Ca$_3$Ag$_2$Sn (P4/mmm) was studied in r2SCAN, where its energy of formation equals -0.4 eV/atom.
Within r2SCAN, LaSc$_5$In$_3$ (P$\bar{6}$2m) is found to have an energy of formation of -0.4 eV/atom.